Simulation summary

According to r2SCAN on HSE06 geometries, a F–vacancy defect pair (F<sub>C</sub>–V<sub>Si</sub>) in 4H-silicon carbide (P6<sub>3</sub>mc) (4H polytype, charge 0, spin 1/2, on the hexagonal site of C and the quasi-cubic site of Si, about C1 symmetry, nucleus: C with 4 Si at 1.87 to 1.90 Å, 2.93 Å from the atom with the most spin) has a net spin on the atom (in its Voronoi cell) of 0.029 electrons.
At the DD-PBE0 on HSE06 geometries level, a N substitutional in diamond cubic silicon (Fd-3m) (charge 0, spin 1/2, about C3v symmetry, nucleus: Si with 4 Si at 2.35 Å, 3.73 Å from the atom with the most spin, mean of 3 alike) shows a net spin on the atom (in its Voronoi cell) of 0.035 electrons.
According to PBEsol on HSE06 geometries, interstitial Mo in monoclinic HfO2 (P21/c) (charge -3, spin 1/2, about C1 symmetry, nucleus: Hf with 7 O at 2.04 to 2.25 Å, 4.4 Å from the atom with the most spin) (remark: this charge is never the stable one) has a net spin on the atom (in its Voronoi cell) of 0.011 electrons.
According to r2SCAN on HSE06 geometries, Cu on Hf's site in HfZrO4 (Pc) (polar orthorhombic phase, Hf and Zr in alternate (001) planes, charge 0, spin 3/2, about C1 symmetry, nucleus: Hf with 7 O at 2.01 to 2.36 Å, 4.01 Å from the atom with the most spin) (remark: a lower, rearranged state exists) has a net spin on the atom (in its Voronoi cell) of -0.010 electrons.
According to HSE06, N on the Si site in β-silicon nitride (charge -2, spin 1/2, about C1 symmetry, nucleus: Si with 4 N at 1.71 to 1.74 Å, 2.52 Å from the atom with the most spin) has a net spin on the atom (in its Voronoi cell) of 0.018 electrons, a net s spin on the atom (in its PAW sphere) of 0.005 electrons, a net p spin on the atom (in its PAW sphere) of 0.008 electrons and a net d spin on the atom (in its PAW sphere) of 0.004 electrons.
According to HSE06, a vacancy–vacancy defect pair (V<sub>O</sub>–V<sub>Sn</sub>) in rutile tin dioxide (charge -1, spin 1/2, about C1 symmetry, nucleus: Sn with 6 O at 1.97 to 2.10 Å, 5.04 Å from the atom with the most spin) has a net spin on the atom (in its Voronoi cell) of 0.000 electrons.
According to PBEsol on HSE06 geometries, B on Ge's site next to a vacancy of Si in zinc-blende SiGe (F-43m) (an ordered alloy, charge 0, spin 1/2, about Cs symmetry, nucleus: Ge with 3 Si at 2.41 to 2.48 Å, 3.69 Å from the atom with the most spin, mean of 2 alike) has a net spin on the atom (in its Voronoi cell) of 0.048 electrons.
According to DD-PBE0 on HSE06 geometries, an In–vacancy defect pair (In<sub>Zn</sub>–V<sub>Zn</sub>) in wurtzite zinc oxide (P6<sub>3</sub>mc) (charge +1, spin 1, about Cs symmetry, nucleus: In with 4 O at 1.99 to 2.14 Å, part of the defect, 4.57 Å from the atom with the most spin) has a net spin on the atom (in its Voronoi cell) of -0.001 electrons.